| Crystal | Case | Functional | Remark | E(+2/0) − E_V in terms of the 4H-SiC valence band edge [eV] | Energy of the 4H-SiC CBM above the +2/0 transition level [eV] | (+2/0) charge transition level above the a-SiO2 VBM [eV] | E_CBM(a-SiO2) − ε(+2/0) [eV] |
|---|---|---|---|---|---|---|---|
| carbon substituted for silicon near the interface of SiO2 with the (11-20) face of 4H-SiC | 0.6 Å into the amorphous SiO2 from interface 2, at a site bonded to 1 C + 3 O | HSE06 hybrid DFT | one site in one model; this method missed its lab check | 0.40 | 2.73 | 2.52 | 4.95 |